Calculated properties

Q: What does r²SCAN give for orthorhombic Y5Pd4Si6 (Immm, No. 71)?
A: The mean net atomic charge of Y from Bader analysis is 1.67 e, the mean net atomic charge of Pd from Bader analysis is -0.98 e and the mean net atomic charge of Si from Bader analysis is -0.73 e.

Q: What does r²SCAN give for orthorhombic SrCa2Al4 (Immm, No. 71)?
A: The mean net atomic charge of Sr from Bader analysis is 1.30 e, the mean net atomic charge of Ca from Bader analysis is 1.32 e and the mean net atomic charge of Al from Bader analysis is -0.98 e.

Q: What does r²SCAN+U give for tetragonal Rb2NaPuOF5 (I4mm, No. 107)?
A: The mean net atomic charge of Rb from Bader analysis is 0.90 e, the mean net atomic charge of Na from Bader analysis is 0.90 e, the mean net atomic charge of Pu from Bader analysis is 2.50 e, the mean net atomic charge of O from Bader analysis is -1.17 e and the mean net atomic charge of F from Bader analysis is -0.81 e.

Q: What does r²SCAN give for Mg14ZnIn (P4/mmm)?
A: The mean net atomic charge of Mg from Bader analysis is 0.47 e, the mean net atomic charge of Zn from Bader analysis is -3.05 e and the mean net atomic charge of In from Bader analysis is -3.48 e.

Task: estimate the r²SCAN result for Ce2TaIr4Si3 (P-4m2).
Answer: mean net atomic charge of Ce from Bader analysis 1.59 e, mean net atomic charge of Ta from Bader analysis 1.31 e, mean net atomic charge of Ir from Bader analysis -1.67 e and mean net atomic charge of Si from Bader analysis 0.72 e

Q: What does r²SCAN+rVV10 give for orthorhombic GeTe2 (germanium ditelluride) (Fdd2, No. 43)?
A: The mean net atomic charge of Ge from Bader analysis is 0.42 e and the mean net atomic charge of Te from Bader analysis is -0.21 e.

Task: estimate the r²SCAN result for triclinic InPO4·H2O (P-1, No. 2).
Answer: mean net atomic charge of In from Bader analysis 2.13 e, mean net atomic charge of H from Bader analysis 0.65 e, mean net atomic charge of P from Bader analysis 3.88 e and mean net atomic charge of O from Bader analysis -1.46 e

Q: What does r²SCAN+rVV10 give for monoclinic C5H5BrCuN3O2 (P21/c, No. 14)?
A: The mean net atomic charge of Cu from Bader analysis is 0.54 e, the mean net atomic charge of C from Bader analysis is 0.41 e, the mean net atomic charge of O from Bader analysis is -0.53 e, the mean net atomic charge of N from Bader analysis is -0.77 e, the mean net atomic charge of H from Bader analysis is 0.27 e and the mean net atomic charge of Br from Bader analysis is -0.56 e.

Q: What does r²SCAN+rVV10 give for rhombohedral Au2Sb3 (R-3m, No. 166)?
A: The mean net atomic charge of Au from Bader analysis is -0.54 e and the mean net atomic charge of Sb from Bader analysis is 0.36 e.

Q: What does r²SCAN give for tetragonal Ca2Cu6P5 (I4/mmm, No. 139)?
A: The mean net atomic charge of Ca from Bader analysis is 1.41 e, the mean net atomic charge of Cu from Bader analysis is 0.23 e and the mean net atomic charge of P from Bader analysis is -0.84 e.

Q: What does r²SCAN give for stillwellite-type PrGeBO5 (P31, No. 144)?
A: The mean net atomic charge of Pr from Bader analysis is 2.34 e, the mean net atomic charge of Ge from Bader analysis is 2.45 e, the mean net atomic charge of B from Bader analysis is 2.44 e and the mean net atomic charge of O from Bader analysis is -1.45 e.

Q: What does r²SCAN give for triclinic AgBiVO5 (P-1, No. 2)?
A: The mean net atomic charge of Ag from Bader analysis is 1.08 e, the mean net atomic charge of Bi from Bader analysis is 1.98 e, the mean net atomic charge of V from Bader analysis is 2.24 e and the mean net atomic charge of O from Bader analysis is -1.06 e.